With r2SCAN+rVV10, we obtain for the reaction Ge-O + H2O → Ge-OH + H-O of one molecule with one Ge-O bond in GeO₂ in non-crystalline form (at one 1.75 Å bond picked as typical, with the attacked Ge bonded to 4 O, and the leaving O to 2 Ge at an angle of 122° to the bond, with the molecule beside it, before it reacts) (remark: a learned potential made the glass; other bonds change too) a distance from the attacked Ge to the leaving O of 1.75 Å, a distance from the attacked Ge to the molecule's O of 3.20 Å, a distance from the molecule's O to the transferred H of 0.98 Å and a distance from the leaving O to the transferred H of 3.40 Å.